Compound & Space group & Theory & Formation energy [eV per atom] \\
\hline
Na$_{2}$LiAlP$_{2}$ & No. 64 & DFT-r2SCAN & -0.78 \\
K3CaHP2O8 & C2/m & DFT-r2SCAN & -2.55 \\
ZnCr$_{2}$Se$_{4}$ & No. 227 & DFT-r2SCAN & -0.87 \\
In2S & P31m & r2SCAN+rVV10 & -0.39 \\